First-principles data

Within DFT-r2SCAN, cubic Pd3Sn2S2 [I2_13] is found to have a permittivity at 633 nm (ε1) of -0.63 and a permittivity at 633 nm (ε2) of 13.
Sc4PtCu2Al [R-3m] was studied in DFT-r2SCAN, where its permittivity at 633 nm (ε1) equals -2.1 and its permittivity at 633 nm (ε2) equals 13.
monoclinic CaMg5Pd6 [P2/m] was studied in DFT-r2SCAN, where its permittivity at 633 nm (ε1) equals -8.8 and its permittivity at 633 nm (ε2) equals 10.
Within DFT-r2SCAN, orthorhombic Sr2Ge3 [Cmcm] is found to have a permittivity at 633 nm (ε1) of -1.1 and a permittivity at 633 nm (ε2) of 12.
trigonal Ca4Pd2Ag3 [P-3m1] was studied in DFT-r2SCAN, where its permittivity at 633 nm (ε1) equals -11 and its permittivity at 633 nm (ε2) equals 10.
Within DFT-r2SCAN, La2PdPtSn4 [Pm] is found to have a permittivity at 633 nm (ε1) of 3.1 and a permittivity at 633 nm (ε2) of 19.
CaY2Pd3Al3 [Amm2] was studied in DFT-r2SCAN, where its permittivity at 633 nm (ε1) equals -4.4 and its permittivity at 633 nm (ε2) equals 12.
Within DFT-r2SCAN, tetragonal Ag15Al4Sn [P4/mmm] is found to have a permittivity at 633 nm (ε1) of -18 and a permittivity at 633 nm (ε2) of 10.
Within DFT-r2SCAN, orthorhombic NiPd4Ag2 [Cmmm] is found to have a permittivity at 633 nm (ε1) of -11 and a permittivity at 633 nm (ε2) of 17.
tetragonal Zr2CrPt [P4/mmm] was studied in DFT-r2SCAN, where its permittivity at 633 nm (ε1) equals 1.2 and its permittivity at 633 nm (ε2) equals 24.
Co3PtAl4 [P4/mmm] was studied in DFT-r2SCAN, where its permittivity at 633 nm (ε1) equals 1.4 and its permittivity at 633 nm (ε2) equals 13.
hexagonal Zr4InC2P [P-6m2] was studied in DFT-r2SCAN, where its permittivity at 633 nm (ε1) equals 6.6 and its permittivity at 633 nm (ε2) equals 17.